Q: What does HSE06 give for trigonal AgCu3Y4Se8 (space group P3m1)?
A: The computed electronic band gap is 2.2 eV.

Q: What does r²SCAN give for the (11-20) surface of ScAuIn (space group P-6m2) (9.3 Å film)?
A: The average distance from each atom to its closest neighbor is 2.815 Å, the film thickness measured between the outermost atomic centers is 8.020 Å and the shortest interatomic distance is 2.699 Å.

Task: estimate the PET-OMAD-S (machine-learned potential) result for Na2CdSiSe4 (space group I-42m).
Answer: bulk modulus B 30 GPa

Q: What does r²SCAN+D3(BJ) give for a Sb substitutional on Sn (site 1 of 3) in trigonal Sn3HfS3Se5 (space group P3m1) (site fraction 1/9)?
A: The lattice constant a is 3.753 Å, the c-axis length is 24.53 Å, the average distance from the dopant site to its 6 nearest neighbors is 2.698 Å and the volume change per atom is 0.393 %.